W$_3$As$_4$ (space group #139) | PET-OMAD-S (machine-learned potential) | formation energy 0.13 eV per atom
MgSr$_2$H$_6$ (space group #164), +1% strain applied along the [11$\bar{2}$0] axis | vdW-DF-cx (remark: doubtful) | hole mass (harmonic mean over directions) 0.504 m_e